We ran PBEsol on ordered Al0.75In0.25 (space group I4/mmm, no. 139) and found that its DOS within ~0.4 eV of E_F is 0.421 states/eV per atom.
When the (10-10) face of gold scandium oxide (AuScO2) (space group P63/mmc, no. 194) (t_film = 11.2 Å) is calculated with WC, the calculated band gap is 1.93 eV.
We ran PBEsol on Sn_As in lithium iron arsenide (LiFeAs) (space group P4/nmm, no. 129) (1/8 substitution) (remark: doubtful) and found that its DOS within ~0.4 eV of E_F is 0.612 states/eV per atom, its spin polarization ratio near the Fermi energy is -12.88 %, its net μ_spin per cell is 3.618 μ_B and its largest on-site spin moment is 1.640 μ_B.
We ran PBEsol on Zn_Al in V2AlC MAX phase (space group P63/mmc, no. 194) (dopant: Zn, 12.5%) and found that its DOS within ~0.4 eV of E_F is 0.552 states/eV per atom.
When the (11-20) face of ordered Ba0.5Sr0.5F2 (space group R-3m, no. 166) (t_film = 6.5 Å) is calculated with PBE, the surface energy is 0.45 J/m².
We ran optB88-vdW on A15 Nb3Sn (space group Pm-3n, no. 223) (remark: doubtful: the average over energy may be far from the value at the Fermi level itself, and can even change the other way) and found that its DOS within ~0.4 eV of E_F is 1.222 states/eV per atom.
We ran RPBE on neutral Al_Sc (site 2 of 2) in ordered Sc0.6Al0.4N (space group R-3m, no. 166) (40-atom supercell) and found that its calculated width of the largest electronic gap close to E_F is 0.734 eV and its calculated E_LUMO − E_HOMO is 0.734 eV.
Experiment gives SiO2 (amorphous) an electron affinity of 0.9 eV (298 K). When the (0001) face of α-quartz SiO2 (t_film = 7.3 Å) is calculated with HSE06@PBE, the CBM depth below vacuum is 4.34 eV.
When a sheet of CdI2-type GeI2 (space group P-3m1) (2 layers) is calculated with rev-vdW-DF2, the mean nearest-neighbour (NN) spacing is 3.017 angstrom, the thickness between the outermost atoms is 10.40 angstrom and the average interlayer spacing is 6.871 angstrom.
We ran PBE on the (0001) face of Ni3Ti-type HfPd3 (t_film = 20.9 Å) and found that its DOS within ~0.2 eV of E_F is 0.144 states/eV per atom.
We ran PBE on the (110) surface of B2 IrAl (space group Pm-3m) (8.5 Å film) and found that its DOS within ~0.2 eV of E_F is 0.410 states/eV per atom.
When the (11-20) surface of Zn5S3Se2 (space group R3m) (7.7 Å film) is calculated with r2SCAN+D3(BJ)-ATM (remark: doubtful: it includes the strain energy of another functional's geometry), the surface energy is 0.56 J/m².
When niobium vanadium nitride (Nb2VN3) (space group Pmn21, no. 31) is calculated with PBE, the cell parameter a is 2.909 angstrom, the cell length b is 8.427 angstrom and the lattice constant c is 5.007 angstrom.
We ran PBEsol on the (100) surface of AgCuS (space group Cmcm) (5.8 Å film) and found that its CBM depth below vacuum is 3.81 eV.
We ran r2SCAN+D3(BJ) on an atomically thin sheet of 3R-MoS2 (layer number N = 1) and found that its calculated band gap is 1.78 eV.
When the (11-20) face of cadmium manganese telluride (Cd2Mn3Te5) (space group R3m, no. 160) (t_film = 9.0 Å) is calculated with PET-OMat-S (machine-learned potential) (remark: not the ground state), the surface energy is 0.25 J/m².
When Cs2SnI6 double perovskite is calculated with PET-OMAD-S (machine-learned potential), the G_VRH is 6.33 GPa, the Hill-averaged Young's modulus is 15.90 GPa, the C11 is 16.37 GPa, the C12 is 8.09 GPa, the C44 is 8.41 GPa and the Poisson's ratio ν_H in the Hill approximation is 0.256.
We ran LDA on a neutral S vacancy (site 5 of 7) in W4S7Se (space group P3m1) (48-atom cell, from the pure elements) (remark: doubtful: it includes the strain energy of another functional's geometry) and found that its energy of formation is 3.64 eV.
When the (111) surface of diamond cubic Si (space group Fd-3m) (18.8 Å film, hydrogen-capped) is calculated with LDA, the CBM depth below vacuum is 3.86 eV.
We ran WC on the (100) face of PtCuAl4 intermetallic (space group I422, no. 97) (t_film = 6.1 Å) and found that its workfunction is 4.25 eV.
When rock-salt ScBi (space group Fm-3m) is calculated with PET-OMat-S (machine-learned potential), the cell volume per atom is 27.5 Å^3/atom.
When the (11-20) face of Al1 B1 N1 Sb1 (space group R3m, no. 160) (t_film = 5.1 Å) is calculated with LDA (remark: doubtful: it includes the strain energy of another functional's geometry), the surface energy is 0.83 J/m².
When Fe7Co4Ni3 intermetallic (space group P4/mmm, no. 123) is calculated with r2SCAN, the DOS within ~0.4 eV of E_F is 0.786 states/eV per atom, the spin polarization ratio near the Fermi energy is -66.61 % and the largest on-site spin moment is 3.048 μ_B.
We ran HSE06 on Bi1 S1 Sc1 Te2 (space group R3m, no. 160) and found that its calculated E_g^dir is 0.937 eV.